a-GaZnO (Ga:Zn = 1:2), Ga atom (with a share of the trapped electrons; neighbours O at 1.86, 1.87 and 1.99 Å; nearest metal Zn at 2.44 Å; 2.39 Å from the defect) at interstitial H (charge -1; as a hydroxyl; nearest metals Ga at 2.4 Å, Zn at 2.5 Å, Zn at 2.5 Å, Zn at 2.7 Å and Zn at 2.7 Å) | LAK ΔSCF on r2SCAN geometries (remark: not checked against measurements; a learned potential made the glass; metals trap two of the electrons, and in HSE06 such forms are almost never as stable as charge +1; includes a lasting rearrangement of the glass; without the cell's charged background, about 0.2 eV higher per unit of positive charge) | ΔEB(Ga 2p) with respect to the pristine-film Ga average: -0.57 eV
amorphous oxide with a metal composition of In:Ga:Zn = 2:3:1, Ga atom (neighbours O at 1.80, 1.88 and 1.92 Å; H at 1.63 Å; nearest metal In at 2.97 Å; 1.63 Å from the defect) at interstitial H (charge -1; as H on metal; nearest metals Ga at 1.6 Å, In at 2.0 Å, Zn at 3.0 Å, Ga at 3.1 Å and In at 3.5 Å) | HSE06 ΔSCF on r2SCAN geometries (remark: not checked against measurements; a learned potential made the glass; usually not the lowest form at this charge; includes a lasting rearrangement of the glass; without the cell's charged background, about 0.2 eV higher per unit of positive charge) | ΔEB(Ga 2p) with respect to the pristine-film Ga average: -0.48 eV
amorphous oxide with a metal composition of In:Ga:Zn = 1:3:6, Ga atom (with a share of the trapped electrons; neighbours O at 1.87, 1.87 and 1.94 Å; nearest metal Zn at 2.53 Å; 1.7 Å from the defect) at an O vacancy holding one H (charge -1; as H on metal; the missing O was bonded to 1 Ga and 3 Zn; nearest metals Zn at 1.5 Å, Ga at 1.7 Å, Zn at 2.0 Å, Zn at 2.3 Å and Ga at 3.5 Å) | HSE06 ΔSCF on r2SCAN geometries (remark: not checked against measurements; a learned potential made the glass; metals trap two of the electrons, and in HSE06 such forms are almost never as stable as charge +1; without the cell's charged background, about 0.2 eV higher per unit of positive charge) | ΔEB(Ga 2p) with respect to the pristine-film Ga average: -0.61 eV
a-GaZnO (Ga:Zn = 1:5), Ga atom (with a share of the trapped electrons; neighbours O at 1.83, 1.85 and 1.99 Å; nearest metal Ga at 2.42 Å; 1.27 Å from the defect) at an O vacancy (charge 0; the missing O was bonded to 2 Ga and 1 Zn; nearest metals Ga at 1.3 Å, Ga at 1.5 Å, Zn at 2.6 Å, Zn at 3.1 Å and Zn at 3.1 Å) | LAK ΔSCF on r2SCAN geometries (remark: not checked against measurements; a learned potential made the glass) | ΔEB(Ga 2p) with respect to the pristine-film Ga average: -0.53 eV